{"formula": "sphalerite (ZnS)", "case": "pair made of a missing Zn atom and an interstitial H atom (v_Zn–Hᵢ), charge state -1, C_3v symmetry", "xc": "r2SCAN meta-GGA", "defect bond length d_H-S from a single-k-point calculation in the 64-site supercell [angstrom]": 1.360, "net spin magnetic moment [μB]": 0}
{"formula": "2H-MoS₂", "sg": "P6₃/mmc", "case": "pair made of a Ti-on-Mo substitution and an interstitial H atom (Ti_Mo–Hᵢ), 2H, expt. lattice constants, q = -1, Cs defect symmetry", "xc": "DFT (PBEsol)", "remark": "the structure may be metastable in r2SCAN", "length of the defect's H-S bond [angstrom]": 1.378}